Q: What does PBE give for a 2D slab of tantalum disulfide (TaS2) (both in-plane lattice constants changed by +2%)?
A: The lowest ω_opt(Γ) (< 0 if imaginary) is 207.1 cm⁻¹.

Task: estimate the PET-OMat-S (machine-learned potential) result for Fe2PtNi9 (space group P4/mmm, No. 123).
Answer: lowest ω_opt(Γ) (< 0 if imaginary) 92.78 cm⁻¹

Q: What does PBE+D3(BJ) give for Ba3ZnP2S (space group P4/mmm) (at 1.5 GPa)?
A: The lowest ω_opt(Γ) (< 0 if imaginary) is 16.52 cm⁻¹.

Q: What does SevenNet-0 (machine-learned potential) give for ZnHgSeTe (space group Pmm2, No. 25)?
A: The lowest ω_opt(Γ) (< 0 if imaginary) is 34.30 cm⁻¹.

Q: What does PET-OMat-S (machine-learned potential) give for In3Al2GaN6 (space group P31m, No. 157)?
A: The lowest ω_opt(Γ) (< 0 if imaginary) is 126.1 cm⁻¹.

Task: estimate the rigid-ion Morse (force field) result for titanium orthosilicate (TiSiO4) (space group Pmma, No. 51).
Answer: lowest ω_opt(Γ) (< 0 if imaginary) -56.82 cm⁻¹

Q: What does GFN1-xTB (tight binding) give for TiS2 (space group P-3m1) (-1.5% biaxial strain in the (0001) plane) (remark: doubtful: it relaxed to a cell whose proportions differ from the given one's by over 8%)?
A: The lowest ω_opt(Γ) (< 0 if imaginary) is 233.9 cm⁻¹.

Q: What does PBE+D3(BJ) give for KLiH2O2 (space group C2, No. 5)?
A: The lowest ω_opt(Γ) (< 0 if imaginary) is -168.9 cm⁻¹.

Q: What does Tersoff (force field) give for SiGe (space group Imm2, No. 44) (biaxial ε∥ = -2%, (001) plane)?
A: The lowest ω_opt(Γ) (< 0 if imaginary) is 112.4 cm⁻¹.

Task: estimate the CHGNet 0.3.0 (machine-learned potential) result for fluorite-type lutetium dihydride (space group Fm-3m, No. 225) (biaxial ε∥ = +0.5%, (111) plane).
Answer: lowest ω_opt(Γ) (< 0 if imaginary) 479.1 cm⁻¹

Task: estimate the LDA result for ZrMoS4 (space group P-6m2, No. 187) (biaxially strained by -2.4% in the (0001) plane, cell otherwise fixed).
Answer: lowest ω_opt(Γ) (< 0 if imaginary) 27.90 cm⁻¹

Task: estimate the PBE result for SnGeO4 (space group Cmmm, No. 65) (uniaxial ε_[100] = +1.5%, ε⊥ = 0).
Answer: lowest ω_opt(Γ) (< 0 if imaginary) 128.8 cm⁻¹

Task: estimate the PBE result for wurtzite AlSb (space group P63mc) (-1% biaxial strain in the (10-10) plane).
Answer: lowest ω_opt(Γ) (< 0 if imaginary) 44.85 cm⁻¹

Q: What does SevenNet-0 (machine-learned potential) give for LiY3Pd2Zn2 (space group R-3m)?
A: The lowest ω_opt(Γ) (< 0 if imaginary) is 47.01 cm⁻¹.

Task: estimate the PET-MAD-S 1.6 (machine-learned potential) result for Sr6GeN2S (space group P4/mmm).
Answer: lowest ω_opt(Γ) (< 0 if imaginary) -67.18 cm⁻¹

Task: estimate the PBEsol result for antifluorite dimagnesium carbide.
Answer: lowest ω_opt(Γ) (< 0 if imaginary) 375.0 cm⁻¹